ScSbO3 [R3m] / MACE-MPA-0+D3(BJ) (machine-learned potential) / volume: 14.9 Å³/atom
La4InGa3 [R-3m], (11-20) surface, 5.3 Å film / DFT-r2SCAN / mean distance to the nearest neighbour: 3.221 Å / shortest distance between two atoms: 3.181 Å